* Sn2PbSi in P21/m: LDA DOS near EF (about ±0.2 eV) 0.055 states/eV per atom
* hexagonal close-packed Re, at 5 GPa: PBE DOS near EF (about ±0.2 eV) 0.838 states/eV per atom, average Fermi velocity 5.606 10⁵ m/s